{"formula": "single Co adatom on a single pseudomorphic layer of Ni on Cu(111)", "xc": "r²SCAN+rVV10", "remark": "this method missed its lab check on metal adatoms; the added element's arrangement is assumed", "adsorption energy from the free atom (negative if bound) [eV]": -3.727}
{"formula": "a single Nb adatom on Al(111)", "xc": "DFT (PBEsol)", "remark": "the same calculation in r2SCAN+rVV10 missed its lab check on metal adatoms; functionals disagree on its spin", "adsorption energy from the free atom (negative if bound) [eV]": -4.518}